* Bi2SnS5 [R-3m, No. 166]: r2SCAN+rVV10 volume per atom 24.9 A^3/atom
* Pd7In [Fm-3m]: DFT-r2SCAN volume per atom 15.4 A^3/atom